First-principles data

| Crystal | Symmetry | System | Theory | Remark | Result |
|---|---|---|---|---|---|
| Sc3CoIn2 | P4/mmm | - | BEEF-vdW | - | S-wave velocity of the polycrystalline material 2.635 km/s; elastic Debye temperature θD 319.6 K |
| Y2Mn3FeAl4C2 | Fmmm | - | GGA-PBEsol | - | ΔEf -0.38 eV atom⁻¹ |
| AuPd2Zn | I4/mmm | - | optB88-vdW | - | ΔEf -0.33 eV atom⁻¹ |
| Na5InO4 | C2/m | - | r²SCAN | - | mean atomic volume 15.4 Å^3/atom |
| ScSb3S6 | R-3 | - | DD-PBE0 | - | computed bandgap 2.29 eV |
| SrCaMgPAs | Cmc21 | - | r²SCAN+rVV10 | - | average electron effective mass 0.36 mₑ |
| CuIn3As2Se2 | P-4m2 | - | HSE06 | - | computed minimum direct band gap 0.468 eV |
| CoPdCu2N | P4/mmm | - | OFR2 | - | net spin moment 0.30 μB/atom |
| YNiMnZn | R3m | - | r²SCAN | - | DOS near EF (about ±0.2 eV) 0.513 states/eV per atom; Fermi velocity averaged over the Fermi surface 3.706 10⁵ m/s; spin polarization P close to the Fermi level 8.43 %; maximum local spin moment 3.843 Bohr magnetons |
| AgCuCdSiSe4 | I-4 | uniaxial strain ∥ [110]: +1.2% | GGA-PBEsol | - | mean atomic volume 23.4 Å^3/atom |
| V2Fe | P-3m1 | - | GGA-PBEsol | - | elastic stiffness c33 347.3 GPa; elastic stiffness c44 134.2 GPa; Voigt-Reuss-Hill Poisson ratio ν_VRH 0.313; longitudinal sound velocity vl (polycrystalline) 7.143 km/s; S-wave velocity of the polycrystalline material 3.727 km/s; elastic Debye temperature θD 546.9 K |
| MgBe2SeS2 | Cc | uniaxial strain ∥ [001]: +2.4% | HSE06 | - | computed minimum direct band gap 4.006 eV; strain energy per atom 3.265 meV/atom; uniaxial stress (tension positive) 2.463 GPa |
| RhPt | P4/mmm | - | LDA | - | (ρλ)_c 3.045 10⁻¹⁶ Ω m² |
| Au2Ag2In | C2/m | - | optB88-vdW | doubtful: it includes the strain energy of another functional's geometry | ΔEf -0.10 eV atom⁻¹ |
| ordered CaS0.5Se0.5 | R-3m | under biaxial strain of -1.5% in the (0001) plane | r²SCAN | - | unit-cell edge length a 4.055 Å; c-axis lattice parameter 20.39 Å; density 3.280 g/cc; mean NN distance 2.876 Å; shortest Ca nearest-neighbour distance 2.858 Å; maximum first-shell bond length around calcium 2.928 Å |
| TaFe4Pd | F-43m | - | OFR2 | - | computed bandgap 0.00 eV |